Relaxed structures from a DFT study of a neutral Si atom on Ga's site in clean GaAs(001)-c(4×4)β, strained by +3.0% in its plane

They can include metastable forms and reference structures, such as a clean host or a free molecule. Learned potentials proposed many of the starting structures, and made any amorphous part.

A slab (As62Ga47H12Si), relaxed in r2SCAN+rVV10 with the first 28 atoms held:
122
Lattice="11.6343 0 0 0 11.6343 0 0 0 32.5" pbc="T T F"
H 3.525 0.616 6
H 9.342 0.616 6
H 5.201 2.292 6
H 11.018 2.292 6
H 0.616 3.525 6
H 6.433 3.525 6
H 3.525 6.433 6
H 9.342 6.433 6
H 5.201 8.109 6
H 11.018 8.109 6
H 0.616 9.342 6
H 6.433 9.342 6
As 4.363 1.454 6.968
As 10.18 1.454 6.968
As 1.454 4.363 6.968
As 7.271 4.363 6.968
As 4.363 7.271 6.968
As 10.18 7.271 6.968
As 1.454 10.18 6.968
As 7.271 10.18 6.968
Ga 0 0 8.35
Ga 5.817 0 8.35
Ga 2.909 2.909 8.35
Ga 8.726 2.909 8.35
Ga 0 5.817 8.35
Ga 5.817 5.817 8.35
Ga 2.909 8.726 8.35
Ga 8.726 8.726 8.35
As 1.462 1.415 9.721
As 7.279 1.415 9.726
As 4.324 4.37 9.727
As 10.14 4.372 9.721
As 1.462 7.233 9.726
As 7.28 7.231 9.72
As 4.323 10.188 9.72
As 10.142 10.188 9.727
Ga 5.78 2.869 11.076
Ga 11.597 2.873 11.063
Ga 2.833 5.743 11.132
Ga 8.651 5.742 11.126
Ga 5.781 8.688 11.061
Ga 11.6 8.689 11.076
Ga 2.834 11.56 11.125
Ga 8.651 11.561 11.132
As 10.137 1.414 12.448
As 4.322 7.23 12.446
As 4.313 1.402 12.454
As 1.384 4.296 12.493
As 7.21 4.301 12.497
As 10.131 7.222 12.452
As 1.396 10.119 12.498
As 7.202 10.11 12.491
Ga 2.855 2.843 13.843
Ga 8.686 2.852 13.849
Ga 5.757 5.776 13.843
Ga 11.568 5.766 13.849
Ga 2.877 8.67 13.848
Ga 8.676 8.663 13.843
Ga 5.75 11.575 13.848
Ga 11.577 11.597 13.843
As 1.402 1.4 15.233
As 7.222 1.389 15.198
As 4.3 4.315 15.199
As 10.122 4.314 15.243
As 1.412 7.214 15.198
As 7.221 7.214 15.228
As 4.31 10.125 15.25
As 10.12 10.136 15.198
Ga 5.755 2.845 16.545
Ga 11.594 8.684 16.546
Ga 11.584 2.856 16.616
Ga 2.847 5.757 16.583
Ga 8.661 5.767 16.62
Ga 5.777 8.662 16.621
Ga 2.846 11.582 16.622
Ga 8.672 11.581 16.583
As 7.186 4.273 17.95
As 10.161 7.248 17.943
As 4.318 1.433 17.956
As 10.116 1.387 17.975
As 1.413 4.319 17.981
As 4.297 7.191 17.976
As 1.367 10.116 17.962
As 7.243 10.136 17.983
Ga 8.635 2.831 19.329
Ga 5.699 5.665 19.34
Ga 11.6 5.802 19.33
Ga 2.832 8.667 19.32
Ga 8.77 8.731 19.34
Ga 5.765 11.604 19.32
Ga 2.865 2.865 19.369
Ga 11.567 11.572 19.369
As 7.263 7.169 20.548
As 4.248 10.186 20.617
As 1.396 1.405 20.669
As 10.135 4.299 20.652
As 7.219 1.386 20.758
As 1.414 7.216 20.758
As 4.277 4.282 20.858
As 10.151 10.157 20.857
Si 8.679 5.751 21.844
Ga 5.746 8.686 21.798
Ga 11.617 2.819 22.112
Ga 2.821 11.612 22.109
Ga 8.761 0.117 22.235
Ga 5.657 2.658 22.187
Ga 2.682 5.674 22.235
Ga 0.143 8.78 22.186
As 7.358 4.45 23.313
As 9.981 7.076 23.306
As 4.406 7.347 23.314
As 7.088 10.025 23.311
As 4.162 1.343 23.67
As 10.295 1.448 23.661
As 1.348 4.143 23.663
As 1.453 10.276 23.671
As 9.201 3.427 24.705
As 11.004 5.237 24.706
As 6.294 6.371 24.665
As 8.068 8.143 24.668
As 3.435 9.176 24.733
As 5.26 10.997 24.733

A slab (As62Ga47H12Si, net moment 1 μB), relaxed in r2SCAN+rVV10 with the first 28 atoms held:
122
Lattice="11.6343 0 0 0 11.6343 0 0 0 32.5" pbc="T T F"
H 3.525 0.616 6
H 9.342 0.616 6
H 5.201 2.292 6
H 11.018 2.292 6
H 0.616 3.525 6
H 6.433 3.525 6
H 3.525 6.433 6
H 9.342 6.433 6
H 5.201 8.109 6
H 11.018 8.109 6
H 0.616 9.342 6
H 6.433 9.342 6
As 4.363 1.454 6.968
As 10.18 1.454 6.968
As 1.454 4.363 6.968
As 7.271 4.363 6.968
As 4.363 7.271 6.968
As 10.18 7.271 6.968
As 1.454 10.18 6.968
As 7.271 10.18 6.968
Ga 0 0 8.35
Ga 5.817 0 8.35
Ga 2.909 2.909 8.35
Ga 8.726 2.909 8.35
Ga 0 5.817 8.35
Ga 5.817 5.817 8.35
Ga 2.909 8.726 8.35
Ga 8.726 8.726 8.35
As 1.462 1.415 9.722
As 7.279 1.416 9.725
As 4.325 4.369 9.729
As 10.141 4.371 9.72
As 1.462 7.232 9.726
As 7.279 7.232 9.72
As 4.323 10.188 9.72
As 10.141 10.188 9.728
Ga 5.782 2.869 11.078
Ga 11.597 2.873 11.065
Ga 2.833 5.743 11.133
Ga 8.651 5.743 11.122
Ga 5.78 8.689 11.062
Ga 11.599 8.688 11.076
Ga 2.834 11.558 11.124
Ga 8.65 11.562 11.132
As 10.136 1.415 12.45
As 4.321 7.231 12.448
As 10.129 7.221 12.449
As 4.314 1.399 12.453
As 1.383 4.297 12.494
As 7.214 4.303 12.496
As 1.397 10.118 12.498
As 7.201 10.112 12.491
Ga 2.856 2.841 13.84
Ga 5.761 5.778 13.841
Ga 11.564 5.767 13.849
Ga 8.674 8.662 13.84
Ga 11.577 11.595 13.841
Ga 8.69 2.858 13.852
Ga 2.873 8.668 13.851
Ga 5.749 11.574 13.851
As 1.4 1.4 15.229
As 7.221 1.396 15.196
As 4.3 4.316 15.192
As 1.401 7.216 15.201
As 7.223 7.216 15.23
As 10.122 10.13 15.194
As 10.128 4.315 15.254
As 4.31 10.121 15.254
Ga 5.759 2.857 16.545
Ga 11.596 2.855 16.628
Ga 2.838 5.75 16.57
Ga 8.669 5.779 16.627
Ga 5.776 8.654 16.629
Ga 11.584 8.682 16.561
Ga 2.839 11.578 16.617
Ga 8.675 11.583 16.566
As 4.307 1.438 17.944
As 7.19 4.284 17.948
As 10.121 1.374 17.965
As 1.432 4.319 17.996
As 4.274 7.176 17.967
As 10.164 7.246 17.971
As 1.362 10.122 17.971
As 7.252 10.145 17.966
Ga 8.681 2.864 19.306
Ga 5.71 5.691 19.333
Ga 2.815 8.65 19.318
Ga 8.748 8.733 19.349
Ga 5.744 11.592 19.279
Ga 2.865 2.844 19.39
Ga 11.597 5.775 19.359
Ga 11.57 11.58 19.388
As 7.215 7.207 20.522
As 4.239 10.185 20.591
As 1.383 1.423 20.717
As 7.205 1.402 20.694
As 10.149 4.278 20.66
As 1.419 7.208 20.782
As 4.323 4.238 20.901
As 10.156 10.163 20.866
Ga 5.745 8.691 21.753
Ga 8.575 5.698 21.874
Si 5.805 2.701 22.138
Ga 11.573 2.868 22.132
Ga 2.85 11.611 22.071
Ga 8.778 0.165 22.213
Ga 0.135 8.767 22.248
Ga 2.67 5.68 22.305
As 7.129 10.059 23.224
As 9.928 7.158 23.311
As 4.429 7.409 23.343
As 7.159 4.362 23.39
As 4.316 1.384 23.524
As 10.242 1.492 23.685
As 1.225 4.244 23.738
As 1.517 10.302 23.677
As 9.076 3.411 24.722
As 8.053 8.301 24.738
As 3.502 9.245 24.74
As 5.37 11.048 24.682
As 10.848 5.313 24.758
As 6.212 6.684 24.886

A slab (As62Ga47H12Si), relaxed in r2SCAN+rVV10 with the first 28 atoms held:
122
Lattice="11.6343 0 0 0 11.6343 0 0 0 32.5" pbc="T T F"
H 3.525 0.616 6
H 9.342 0.616 6
H 5.201 2.292 6
H 11.018 2.292 6
H 0.616 3.525 6
H 6.433 3.525 6
H 3.525 6.433 6
H 9.342 6.433 6
H 5.201 8.109 6
H 11.018 8.109 6
H 0.616 9.342 6
H 6.433 9.342 6
As 4.363 1.454 6.968
As 10.18 1.454 6.968
As 1.454 4.363 6.968
As 7.271 4.363 6.968
As 4.363 7.271 6.968
As 10.18 7.271 6.968
As 1.454 10.18 6.968
As 7.271 10.18 6.968
Ga 0 0 8.35
Ga 5.817 0 8.35
Ga 2.909 2.909 8.35
Ga 8.726 2.909 8.35
Ga 0 5.817 8.35
Ga 5.817 5.817 8.35
Ga 2.909 8.726 8.35
Ga 8.726 8.726 8.35
As 1.463 1.415 9.721
As 7.279 1.416 9.726
As 4.324 4.37 9.727
As 10.141 4.37 9.72
As 1.462 7.233 9.726
As 7.279 7.233 9.72
As 4.323 10.189 9.72
As 10.141 10.187 9.727
Ga 5.782 2.872 11.076
Ga 11.598 2.871 11.064
Ga 2.833 5.743 11.133
Ga 8.651 5.743 11.122
Ga 5.78 8.69 11.062
Ga 11.597 8.687 11.076
Ga 2.834 11.559 11.126
Ga 8.651 11.561 11.133
As 10.138 1.413 12.449
As 4.321 7.231 12.447
As 4.315 1.404 12.453
As 1.385 4.295 12.494
As 7.213 4.304 12.495
As 10.128 7.219 12.451
As 1.394 10.117 12.497
As 7.201 10.111 12.492
Ga 2.86 2.845 13.844
Ga 8.69 2.857 13.848
Ga 5.762 5.781 13.843
Ga 11.563 5.762 13.848
Ga 2.87 8.667 13.848
Ga 8.671 8.658 13.843
Ga 5.753 11.581 13.848
Ga 11.575 11.592 13.844
As 1.403 1.398 15.228
As 7.228 1.398 15.198
As 4.309 4.319 15.198
As 10.123 4.313 15.25
As 1.403 7.208 15.198
As 7.219 7.216 15.238
As 4.306 10.129 15.243
As 10.117 10.126 15.198
Ga 11.59 2.85 16.618
Ga 5.774 2.862 16.551
Ga 2.847 5.754 16.575
Ga 8.662 5.767 16.633
Ga 5.767 8.672 16.62
Ga 11.577 8.666 16.552
Ga 2.846 11.583 16.618
Ga 8.674 11.582 16.575
As 4.324 1.44 17.945
As 10.128 1.369 17.972
As 1.431 4.306 17.979
As 7.197 4.279 17.973
As 4.277 7.204 17.968
As 10.155 7.237 17.967
As 1.36 10.111 17.952
As 7.23 10.157 17.974
Ga 5.782 0.012 19.32
Ga 8.675 2.829 19.335
Ga 5.701 5.709 19.332
Ga 11.603 5.762 19.335
Ga 2.79 8.65 19.32
Ga 8.727 8.73 19.333
Ga 2.9 2.873 19.374
Ga 11.559 11.537 19.374
As 7.212 7.221 20.531
As 10.205 4.229 20.641
As 4.24 10.193 20.604
As 1.437 1.364 20.69
As 7.226 1.407 20.77
As 1.392 7.209 20.77
As 4.28 4.315 20.856
As 10.119 10.154 20.856
Ga 8.69 5.741 21.802
Ga 5.752 8.68 21.835
Si 2.855 11.579 22.007
Ga 5.679 2.719 22.188
Ga 11.622 2.814 22.158
Ga 0.081 8.757 22.187
Ga 8.746 0.119 22.255
Ga 2.681 5.689 22.255
As 7.33 4.417 23.333
As 10.014 7.105 23.332
As 4.42 7.333 23.354
As 7.1 10.012 23.354
As 4.073 1.298 23.535
As 1.5 10.362 23.535
As 10.271 1.45 23.694
As 1.349 4.166 23.695
As 9.174 3.436 24.745
As 10.995 5.261 24.745
As 6.334 6.309 24.705
As 8.122 8.098 24.706
As 3.417 9.22 24.697
As 5.212 11.013 24.697

A slab (As62Ga47H12Si), relaxed in r2SCAN+rVV10 with the first 28 atoms held:
122
Lattice="11.6343 0 0 0 11.6343 0 0 0 32.5" pbc="T T F"
H 3.525 0.616 6
H 9.342 0.616 6
H 5.201 2.292 6
H 11.018 2.292 6
H 0.616 3.525 6
H 6.433 3.525 6
H 3.525 6.433 6
H 9.342 6.433 6
H 5.201 8.109 6
H 11.018 8.109 6
H 0.616 9.342 6
H 6.433 9.342 6
As 4.363 1.454 6.968
As 10.18 1.454 6.968
As 1.454 4.363 6.968
As 7.271 4.363 6.968
As 4.363 7.271 6.968
As 10.18 7.271 6.968
As 1.454 10.18 6.968
As 7.271 10.18 6.968
Ga 0 0 8.35
Ga 5.817 0 8.35
Ga 2.909 2.909 8.35
Ga 8.726 2.909 8.35
Ga 0 5.817 8.35
Ga 5.817 5.817 8.35
Ga 2.909 8.726 8.35
Ga 8.726 8.726 8.35
As 1.462 1.415 9.722
As 7.279 1.415 9.725
As 4.323 4.369 9.729
As 10.141 4.371 9.719
As 1.462 7.232 9.725
As 7.28 7.234 9.722
As 4.324 10.188 9.719
As 10.141 10.187 9.729
Ga 5.78 2.867 11.076
Ga 11.595 2.872 11.065
Ga 2.83 5.742 11.134
Ga 8.655 5.744 11.122
Ga 5.782 8.693 11.063
Ga 11.601 8.688 11.076
Ga 2.834 11.557 11.123
Ga 8.651 11.563 11.133
As 4.321 7.231 12.443
As 4.313 1.396 12.454
As 10.136 1.415 12.451
As 1.378 4.295 12.498
As 7.214 4.303 12.489
As 10.136 7.219 12.453
As 1.397 10.118 12.497
As 7.201 10.117 12.497
Ga 2.85 2.834 13.837
Ga 8.685 2.859 13.847
Ga 5.762 5.778 13.831
Ga 2.876 8.668 13.847
Ga 8.681 8.666 13.836
Ga 11.578 11.594 13.842
Ga 11.565 5.765 13.863
Ga 5.749 11.58 13.863
As 1.401 1.395 15.232
As 7.221 1.411 15.208
As 4.306 4.312 15.177
As 1.418 7.215 15.208
As 7.224 7.217 15.22
As 10.124 10.13 15.194
As 10.108 4.313 15.259
As 4.308 10.113 15.259
Ga 11.581 2.848 16.619
Ga 5.734 2.856 16.557
Ga 2.851 5.728 16.565
Ga 8.662 5.796 16.632
Ga 5.802 8.667 16.624
Ga 11.59 8.68 16.558
Ga 2.843 11.575 16.626
Ga 8.675 11.584 16.565
As 4.32 1.424 17.955
As 10.107 1.376 17.959
As 1.423 4.318 17.962
As 7.156 4.311 17.991
As 4.314 7.158 17.985
As 10.163 7.243 17.963
As 1.374 10.104 17.965
As 7.241 10.161 17.97
Ga 2.876 2.874 19.344
Si 5.711 5.712 19.327
Ga 11.611 5.773 19.337
Ga 8.736 8.733 19.319
Ga 5.771 11.613 19.337
Ga 8.668 2.82 19.363
Ga 2.823 8.665 19.363
Ga 11.565 11.566 19.375
As 7.175 7.174 20.513
As 10.196 4.246 20.625
As 4.244 10.198 20.625
As 1.412 1.411 20.658
As 7.225 1.391 20.77
As 4.334 4.334 20.807
As 1.392 7.225 20.77
As 10.14 10.139 20.853
Ga 8.679 5.71 21.811
Ga 5.711 8.68 21.808
Ga 11.626 2.818 22.099
Ga 2.817 11.625 22.101
Ga 8.766 0.102 22.241
Ga 5.725 2.705 22.237
Ga 2.705 5.723 22.237
Ga 0.102 8.764 22.242
As 9.995 7.107 23.309
As 7.107 9.995 23.306
As 7.343 4.416 23.364
As 4.416 7.343 23.361
As 4.152 1.376 23.635
As 1.377 4.15 23.635
As 10.304 1.448 23.657
As 1.448 10.301 23.659
As 9.221 3.427 24.733
As 11.024 5.26 24.693
As 6.326 6.33 24.704
As 8.112 8.116 24.689
As 3.428 9.219 24.732
As 5.262 11.022 24.694

A slab (As62Ga47H12Si), relaxed in r2SCAN+rVV10 with the first 28 atoms held:
122
Lattice="11.6343 0 0 0 11.6343 0 0 0 32.5" pbc="T T F"
H 3.525 0.616 6
H 9.342 0.616 6
H 5.201 2.292 6
H 11.018 2.292 6
H 0.616 3.525 6
H 6.433 3.525 6
H 3.525 6.433 6
H 9.342 6.433 6
H 5.201 8.109 6
H 11.018 8.109 6
H 0.616 9.342 6
H 6.433 9.342 6
As 4.363 1.454 6.968
As 10.18 1.454 6.968
As 1.454 4.363 6.968
As 7.271 4.363 6.968
As 4.363 7.271 6.968
As 10.18 7.271 6.968
As 1.454 10.18 6.968
As 7.271 10.18 6.968
Ga 0 0 8.35
Ga 5.817 0 8.35
Ga 2.909 2.909 8.35
Ga 8.726 2.909 8.35
Ga 0 5.817 8.35
Ga 5.817 5.817 8.35
Ga 2.909 8.726 8.35
Ga 8.726 8.726 8.35
As 1.462 1.416 9.72
As 7.278 1.414 9.728
As 4.324 4.37 9.727
As 10.143 4.372 9.722
As 1.462 7.232 9.727
As 7.279 7.233 9.718
As 4.324 10.188 9.721
As 10.141 10.188 9.727
Ga 5.778 2.869 11.077
Ga 11.602 2.873 11.065
Ga 2.836 5.743 11.133
Ga 8.653 5.747 11.122
Ga 5.781 8.687 11.063
Ga 11.598 8.691 11.076
Ga 2.832 11.56 11.123
Ga 8.649 11.557 11.134
As 10.138 1.413 12.445
As 4.324 7.23 12.45
As 4.307 1.402 12.455
As 1.391 4.295 12.498
As 7.212 4.305 12.489
As 10.128 7.227 12.453
As 1.395 10.121 12.497
As 7.202 10.104 12.497
Ga 8.689 2.857 13.836
Ga 5.765 5.776 13.843
Ga 11.571 5.772 13.839
Ga 2.874 8.672 13.846
Ga 5.74 11.57 13.842
Ga 11.575 11.597 13.843
Ga 2.859 2.842 13.86
Ga 8.674 8.659 13.859
As 1.39 1.397 15.243
As 7.219 1.395 15.175
As 4.321 4.315 15.208
As 10.126 4.316 15.231
As 1.406 7.217 15.192
As 7.221 7.201 15.249
As 4.305 10.125 15.25
As 10.121 10.142 15.208
Ga 5.767 2.824 16.555
Ga 11.588 2.882 16.619
Ga 2.85 5.762 16.565
Ga 8.695 5.766 16.631
Ga 5.767 8.66 16.627
Ga 11.591 8.68 16.556
Ga 2.84 11.579 16.628
Ga 8.641 11.584 16.565
As 4.312 1.435 17.956
As 10.082 1.403 17.983
As 7.23 4.241 17.987
As 1.438 4.32 17.968
As 4.284 7.184 17.962
As 10.162 7.248 17.962
As 1.355 10.122 17.966
As 7.24 10.146 17.966
Si 8.668 2.827 19.317
Ga 11.604 5.767 19.315
Ga 2.823 8.662 19.331
Ga 8.741 8.736 19.342
Ga 5.772 11.615 19.3
Ga 2.876 2.874 19.382
Ga 5.695 5.698 19.366
Ga 11.563 11.559 19.409
As 7.214 7.224 20.52
As 10.136 4.206 20.601
As 4.256 10.196 20.61
As 1.413 1.394 20.67
As 7.263 1.442 20.721
As 1.392 7.208 20.764
As 4.284 4.293 20.866
As 10.149 10.136 20.866
Ga 8.644 5.74 21.807
Ga 5.741 8.692 21.798
Ga 11.605 2.778 22.101
Ga 2.837 11.601 22.1
Ga 8.781 0.11 22.238
Ga 5.714 2.736 22.234
Ga 2.689 5.695 22.244
Ga 0.12 8.743 22.245
As 10.018 7.077 23.309
As 4.418 7.352 23.337
As 7.1 10.03 23.307
As 7.335 4.428 23.368
As 4.2 1.338 23.623
As 1.318 4.15 23.627
As 10.288 1.444 23.679
As 1.466 10.283 23.66
As 9.195 3.425 24.743
As 11.005 5.245 24.73
As 6.322 6.356 24.695
As 8.13 8.126 24.658
As 3.442 9.198 24.739
As 5.272 11.013 24.728

A slab (As62Ga47H12Si, net moment 1 μB), relaxed in r2SCAN+rVV10 with the first 28 atoms held:
122
Lattice="11.6343 0 0 0 11.6343 0 0 0 32.5" pbc="T T F"
H 3.525 0.616 6
H 9.342 0.616 6
H 5.201 2.292 6
H 11.018 2.292 6
H 0.616 3.525 6
H 6.433 3.525 6
H 3.525 6.433 6
H 9.342 6.433 6
H 5.201 8.109 6
H 11.018 8.109 6
H 0.616 9.342 6
H 6.433 9.342 6
As 4.363 1.454 6.968
As 10.18 1.454 6.968
As 1.454 4.363 6.968
As 7.271 4.363 6.968
As 4.363 7.271 6.968
As 10.18 7.271 6.968
As 1.454 10.18 6.968
As 7.271 10.18 6.968
Ga 0 0 8.35
Ga 5.817 0 8.35
Ga 2.909 2.909 8.35
Ga 8.726 2.909 8.35
Ga 0 5.817 8.35
Ga 5.817 5.817 8.35
Ga 2.909 8.726 8.35
Ga 8.726 8.726 8.35
As 1.46 1.414 9.723
As 7.279 1.416 9.725
As 4.325 4.371 9.729
As 10.141 4.37 9.719
As 1.462 7.232 9.725
As 7.279 7.233 9.721
As 4.323 10.188 9.719
As 10.141 10.188 9.729
Ga 5.785 2.872 11.076
Ga 11.593 2.871 11.066
Ga 2.835 5.747 11.134
Ga 8.654 5.743 11.12
Ga 5.78 8.692 11.063
Ga 11.599 8.686 11.076
Ga 2.833 11.556 11.124
Ga 8.649 11.561 11.133
As 4.315 1.401 12.446
As 10.131 7.218 12.449
As 10.129 1.415 12.454
As 1.383 4.297 12.49
As 7.219 4.304 12.496
As 4.321 7.237 12.451
As 1.398 10.111 12.499
As 7.2 10.113 12.494
Ga 2.857 2.842 13.83
Ga 5.771 5.786 13.836
Ga 11.565 5.763 13.849
Ga 8.673 8.658 13.839
Ga 5.747 11.581 13.849
Ga 11.571 11.586 13.835
Ga 8.685 2.858 13.866
Ga 2.874 8.669 13.866
As 1.402 1.395 15.214
As 7.206 1.398 15.21
As 4.31 4.317 15.177
As 1.404 7.2 15.21
As 7.224 7.218 15.235
As 10.119 10.125 15.193
As 10.135 4.315 15.262
As 4.309 10.141 15.262
Ga 11.588 2.821 16.617
Ga 5.758 2.884 16.559
Ga 2.878 5.753 16.567
Ga 8.667 5.774 16.634
Ga 5.779 8.672 16.626
Ga 11.581 8.674 16.557
Ga 2.816 11.582 16.624
Ga 8.668 11.576 16.564
As 10.114 1.365 17.959
As 4.279 1.468 17.985
As 1.465 4.277 17.991
As 7.198 4.279 17.964
As 4.282 7.199 17.958
As 10.168 7.237 17.963
As 1.362 10.112 17.966
As 7.235 10.166 17.969
Ga 8.663 2.821 19.327
Ga 5.692 5.693 19.317
Ga 2.823 8.661 19.326
Ga 8.745 8.742 19.344
Si 2.859 2.857 19.372
Ga 11.61 5.774 19.357
Ga 5.772 11.613 19.356
Ga 11.57 11.573 19.365
As 7.212 7.21 20.508
As 10.172 4.256 20.617
As 4.255 10.174 20.615
As 1.44 1.439 20.667
As 7.228 1.397 20.763
As 4.238 4.238 20.82
As 1.399 7.226 20.762
As 10.163 10.163 20.862
Ga 8.667 5.754 21.8
Ga 5.757 8.672 21.793
Ga 11.6 2.876 22.107
Ga 2.875 11.598 22.107
Ga 8.762 0.112 22.24
Ga 5.685 2.653 22.24
Ga 2.652 5.682 22.239
Ga 0.111 8.76 22.24
As 7.298 4.428 23.312
As 9.992 7.119 23.319
As 4.429 7.3 23.303
As 7.119 9.992 23.318
As 4.188 1.304 23.69
As 10.285 1.478 23.655
As 1.307 4.186 23.691
As 1.48 10.281 23.655
As 9.176 3.433 24.72
As 6.307 6.317 24.686
As 8.103 8.108 24.695
As 3.435 9.169 24.72
As 5.264 10.959 24.749
As 10.963 5.264 24.751

A slab (As62Ga47H12Si), relaxed in r2SCAN+rVV10 with the first 28 atoms held:
122
Lattice="11.6343 0 0 0 11.6343 0 0 0 32.5" pbc="T T F"
H 3.525 0.616 6
H 9.342 0.616 6
H 5.201 2.292 6
H 11.018 2.292 6
H 0.616 3.525 6
H 6.433 3.525 6
H 3.525 6.433 6
H 9.342 6.433 6
H 5.201 8.109 6
H 11.018 8.109 6
H 0.616 9.342 6
H 6.433 9.342 6
As 4.363 1.454 6.968
As 10.18 1.454 6.968
As 1.454 4.363 6.968
As 7.271 4.363 6.968
As 4.363 7.271 6.968
As 10.18 7.271 6.968
As 1.454 10.18 6.968
As 7.271 10.18 6.968
Ga 0 0 8.35
Ga 5.817 0 8.35
Ga 2.909 2.909 8.35
Ga 8.726 2.909 8.35
Ga 0 5.817 8.35
Ga 5.817 5.817 8.35
Ga 2.909 8.726 8.35
Ga 8.726 8.726 8.35
As 1.461 1.414 9.723
As 7.279 1.415 9.725
As 4.325 4.371 9.729
As 10.141 4.37 9.719
As 1.462 7.232 9.725
As 7.279 7.233 9.721
As 4.323 10.188 9.719
As 10.141 10.188 9.729
Ga 5.785 2.872 11.076
Ga 11.593 2.871 11.065
Ga 2.835 5.747 11.134
Ga 8.653 5.742 11.121
Ga 5.78 8.691 11.063
Ga 11.598 8.686 11.076
Ga 2.832 11.556 11.123
Ga 8.648 11.56 11.133
As 4.314 1.401 12.445
As 10.13 7.218 12.45
As 10.131 1.414 12.454
As 1.384 4.296 12.49
As 7.219 4.304 12.497
As 4.322 7.237 12.452
As 1.396 10.113 12.499
As 7.2 10.111 12.494
Ga 2.858 2.842 13.832
Ga 5.77 5.786 13.837
Ga 11.566 5.762 13.846
Ga 8.673 8.657 13.841
Ga 5.746 11.581 13.846
Ga 11.57 11.586 13.837
Ga 8.686 2.856 13.863
Ga 2.872 8.671 13.863
As 1.401 1.395 15.215
As 7.206 1.397 15.206
As 4.31 4.316 15.178
As 1.403 7.2 15.206
As 7.224 7.217 15.237
As 10.118 10.125 15.193
As 10.136 4.313 15.259
As 4.308 10.142 15.259
Ga 11.588 2.822 16.618
Ga 5.76 2.881 16.557
Ga 2.876 5.755 16.564
Ga 8.669 5.77 16.633
Ga 5.776 8.674 16.625
Ga 11.581 8.671 16.556
Ga 2.817 11.582 16.626
Ga 8.665 11.576 16.563
As 10.109 1.365 17.958
As 4.286 1.466 17.983
As 1.464 4.284 17.989
As 7.201 4.275 17.964
As 4.278 7.203 17.958
As 10.168 7.232 17.961
As 1.363 10.107 17.964
As 7.23 10.166 17.968
Ga 8.665 2.819 19.334
Ga 5.692 5.694 19.305
Ga 2.821 8.662 19.334
Ga 8.737 8.734 19.333
Si 2.864 2.862 19.36
Ga 11.61 5.774 19.362
Ga 5.771 11.612 19.362
Ga 11.567 11.569 19.355
As 7.207 7.205 20.508
As 1.443 1.442 20.646
As 10.176 4.253 20.622
As 4.251 10.177 20.622
As 7.228 1.395 20.772
As 4.24 4.24 20.812
As 1.395 7.227 20.771
As 10.153 10.153 20.85
Ga 8.67 5.752 21.802
Ga 5.753 8.671 21.799
Ga 11.613 2.865 22.1
Ga 2.864 11.612 22.101
Ga 8.763 0.097 22.24
Ga 5.684 2.656 22.241
Ga 2.655 5.683 22.241
Ga 0.097 8.763 22.24
As 7.313 4.417 23.315
As 9.994 7.103 23.33
As 4.417 7.314 23.311
As 7.102 9.994 23.329
As 10.317 1.439 23.635
As 1.439 10.316 23.637
As 4.16 1.337 23.679
As 1.337 4.159 23.68
As 9.181 3.4 24.697
As 10.973 5.243 24.73
As 6.3 6.304 24.683
As 8.094 8.097 24.699
As 3.402 9.18 24.695
As 5.245 10.973 24.731
